Compound & Symmetry & Case & Functional & Remark & Effective mass of electrons [m₀] \\
\hline
MnTi2SnO6 & R3 & +1.5% biaxial strain in the (0001) plane & DFT-PBEsol & doubtful: the k-points may have missed a band edge, or a crossing of bands & 2.93 \\
orthorhombic zinc tin oxide ZnSn$_3$O$_4$ & Pmm2, #25 & - & PBE+D3(BJ) & - & 0.49 \\
orthorhombic rubidium sodium sulfide RbNa$_5$S$_6$ & Amm2, #38 & +1.5% (010) biaxial strain & WC & - & 0.38 \\
cubic CsPbBr$_3$ & Pm$\bar{3}$m, #221 & under uniaxial strain of +2.4% in the [110] direction, other dimensions fixed & rSCAN & - & 0.25 \\